First-principles data

compound  functional  result
Br–Si–Si–OH dimers at +1.5% strain  r²SCAN ΔSCF with a full core hole  O(1s) core-electron binding energy shift -0.24 eV; 2p core-level shift (CLS) of the left silicon atom 0.65 eV
silicon dimer terminated by H$_3$C– (left) and –OCH$_3$ (right)  VASP (PBE, half hole)  O(1s) core-electron binding energy shift -0.12 eV; 2p core-level shift (CLS) of the left silicon atom 0.32 eV
HO–Si–Si(O)–Br surface dimer under +1.5% strain  VASP (PBE, half hole)  O(1s) core-electron binding energy shift -0.49 eV
H$_3$CO–Si(μ-O)Si(O)(O)–Br dimer structure subjected to +1% strain  VASP (PBE, initial state)  O(1s) core-electron binding energy shift -0.34 eV; right-atom Si 2p BE shift 2.00 eV
S-bridged Si dimer terminated by H (left) and OCH$_3$ (right) at a strain of −2%  VASP (PBE, half hole)  O(1s) core-electron binding energy shift -0.16 eV; 2p core-level shift (CLS) of the left silicon atom 0.52 eV
HS–Si–Si(NH)–OCH3 dimers at −1% strain  r²SCAN ΔSCF with a full core hole  O(1s) core-electron binding energy shift -0.13 eV; 2p core-level shift (CLS) of the left silicon atom 0.55 eV
H$_3$CO-Si-Si(O)-Cl dimer structure  VASP (PBE, half hole)  O(1s) core-electron binding energy shift -0.67 eV
oxygen-bridged dimer H$_2$N–Si–O–Si(O)–H  VASP (PBE, half hole)  O(1s) core-electron binding energy shift -0.83 eV; 2p core-level shift (CLS) of the left silicon atom 1.37 eV
surface of HO–Si–NH–Si(O)(O)–OH dimers subjected to a strain of −0.5%  r²SCAN ΔSCF with a full core hole  O(1s) core-electron binding energy shift -0.35 eV; right-atom Si 2p BE shift 3.45 eV
HO–Si–CH2–Si(O)–OH dimers  VASP (PBE, initial state)  O(1s) core-electron binding energy shift -0.40 eV; 2p core-level shift (CLS) of the left silicon atom 0.31 eV; right-atom Si 2p BE shift 0.56 eV
H$_3$CO–Si(O)(O)–CH$_2$–Si–Cl dimer under +1.5% strain  Quantum ESPRESSO (PBE, equivalent core)  O(1s) core-electron binding energy shift 0.57 eV; 2p core-level shift (CLS) of the left silicon atom 3.33 eV